DFT results

HSE06 on r2SCAN geometries run on amorphous InGaZnO4 of low density (4.75 g/cm³), Ga atom (bonded to 4 O at 1.83 to 1.88 Å), defect-free, quenched sample 5 (remark: such values missed their lab check; a learned potential made the glass) finished: ⁷¹Ga NMR quadrupolar coupling parameter C_Q = -21.4 MHz